{"compound": "HgPbS2", "space_group": "Cm", "method": "PBEsol+U", "remark": "doubtful", "mean electron mass [electron masses]": 0.30}
{"compound": "RuPtGaGe", "space_group": "F-43m", "method": "DFT-r2SCAN", "calculated band gap [eV]": 0.00}
{"compound": "Rb2ThAu2S4", "space_group": "C2/m", "method": "mTASK", "calculated band gap [eV]": 2.08}
{"compound": "Zr2GaN", "space_group": "R-3m", "method": "DFT-PBEsol", "lowest optical phonon at the zone centre (negative if imaginary) [cm⁻¹]": 122.5}
{"compound": "Be3Zn3S5Se", "space_group": "P3m1", "system": "-2% biaxial strain in the (0001) plane", "method": "DFT-r2SCAN", "energy relative to the unstrained cell [meV/atom]": 7.878, "mean in-plane stress, positive in tension [GPa]": -3.723}
{"compound": "CGe3Si4", "space_group": "P-43m", "method": "LAK", "remark": "doubtful: it includes the strain energy of another functional's geometry", "energy of mixing from SiC and SiGe in the F-43m structure [meV/atom]": 314.8}
{"compound": "MgCu2SiS2Se2", "space_group": "C2", "method": "WC", "hole mass (harmonic mean over directions) [m_e]": 0.464}
{"compound": "Ag2BaF8Ti", "space_group": "P2/m", "system": "at a pressure of 4 GPa", "method": "DFT-PBEsol", "remark": "without LO-TO splitting", "top optical phonon [cm⁻¹]": 586}
{"compound": "AlC4Hf2Zr", "space_group": "Pmmm", "method": "DFT-r2SCAN", "volume [Å³ per atom]": 12.1}
{"compound": "Cr3Si-type Mo3Sn", "method": "DFT-r2SCAN", "density [g/cm³]": 10.18, "mean distance to the nearest neighbour [Å]": 2.625, "lattice constant a [Å]": 5.100, "mean distance from Sn to its 12 nearest neighbours [Å]": 2.851, "observed": "a = 5.094 Å (A15)"}
{"compound": "FInO3Sr2", "space_group": "P4/nmm", "method": "SevenNet-0 (machine-learned potential)", "energy of formation [eV per atom]": -2.56}
{"compound": "BiMgTl", "space_group": "F-43m", "method": "DFT-r2SCAN", "volume [Å³ per atom]": 30.1}